the Ag(111)/Rh(111) interface between fcc Ag and fcc Rh (layers listed bottom to top, 13:16 commensurate supercell, up to 1.4% strain, close-packed directions misaligned by 14° between successive crystals) was studied in r2SCAN meta-GGA (remark: this method missed its lab check; an idealized interface; it has moments that may be an artifact), where its W$_{ad}$ of the Ag/Rh interface with Ag below equals 2.34 J m⁻².

an O vacancy near the monoclinic-HfO$_{2}$(001)/amorphous-SiO$_{2}$ interface (0.6 Å deep in the a-SiO$_{2}$ layer measured from interface 1, bonded to 1 Hf and 1 Si) was studied in r2SCAN meta-GGA (remark: one site in one model; one charge is only metastable; the same calculation in HSE06 missed its lab check), where its (0/-1) charge transition level above the VBM of monoclinic HfO$_{2}$ equals 4.74 eV and its (-1/-2) charge transition level above the VBM of monoclinic HfO$_{2}$ equals 5.08 eV.